Computed values

Formula, System, Method, Remark, Segregation energy ΔE_seg from a bulk Mo substitutional site (negative if bound) [eV]
Ru at a Σ = 13 (431)[1̄11] symmetric tilt GB in body-centred cubic Mo, "substituted for Mo where the boundary is most open, one solute atom per 1.01 nm² of grain boundary", r2SCAN, this method missed its lab check, -0.19
zirconium segregated at the Mo(001)∥TiN(001) coincidence interface, "solute at the most open of the Mo sites, 0.79 nm² of interface per solute, matching 8:9 surface unit cells, rotated 45°, TiN at -0.7% and -0.7% strain", r2SCAN, "not checked against measurements; an idealized interface, with no sites tried inside the TiN", -1.54